According to DFT (PBE), Ta6AlSiC4 (space group P-6m2) has a density of states within about 0.4 eV of the Fermi level of 0.334 states/eV per atom. According to r2SCAN+rVV10, Sn4Si4C5Ge3 (space group P3m1) has a density of states within about 0.4 eV of the Fermi level of 0.135 states/eV per atom. At the DFT (PBE) level, ordered Hf0.5Ti0.5Si (space group Pmc2_1) shows a density of states within about 0.4 eV of the Fermi level of 0.348 states/eV per atom. At the DFT (r2SCAN) level, Cd3BiO8 (space group R-3m) (remark: doubtful) shows a density of states within about 0.4 eV of the Fermi level of 1.272 states/eV per atom. According to DFT (PBEsol), ordered W0.375Mo0.625N (space group P3m1) (pressurized to 4 GPa) has a density of states within about 0.4 eV of the Fermi level of 0.368 states/eV per atom. According to BLYP, Zr3Si3Sb8 (space group P-6) has a density of states within about 0.4 eV of the Fermi level of 0.601 states/eV per atom. According to DFT (LDA), CoCd5O6 (space group P3m1) has a density of states within about 0.4 eV of the Fermi level of 0.302 states/eV per atom, a spin polarisation near the Fermi level of -86.63 % and a largest spin moment on one atom of 2.386 μB. According to DFT (r2SCAN), NbAl5 (space group P6322) (remark: doubtful) has a density of states within about 0.4 eV of the Fermi level of 0.471 states/eV per atom.